With harmonic transition-state theory on optB88-vdW//rev-vdW-DF2, we obtain for the reaction Ru(cymene)* + O* → Ru* + cyclo[C(CH(CH3)2)CH(O)CHC(CH3)CHCH]* on Ru(0001) (cymene: p-cymene) (remark: the same calculation in rev-vdW-DF2 missed its lab check on barriers; the saddle is only one stage's, and another may be higher; DFT didn't follow the whole path) a log10 of the forward rate constant in s⁻¹ (200 °C, per site at unit coverages) of -10.7, a log10 of the forward rate constant in s⁻¹ (300 °C, per site at unit coverages) of -6.8, a log10 of the forward rate constant in s⁻¹ (400 °C, per site at unit coverages) of -4.0 and a log10 of the backward rate constant in s⁻¹ (300 °C, per site at unit coverages) of 5.9.